We ran rev-vdW-DF2 on the band of the Mo-O stretch of O bonded to Mo and Si (mixed with the Si-O stretch of O bonded to Mo and Si; one mode per cell) at the reacting site before the step O-MoCl4* + N2H4 → O-MoCl3(NHNH2)* + HCl (earlier: MoCl5 binds at O-H and loses Cl as HCl) on α-cristobalite SiO₂(101) surface with 4.9 single silanol groups per nm² (1.6 nm² cell) and found that its average length of the stretching bonds is 1.803 Å.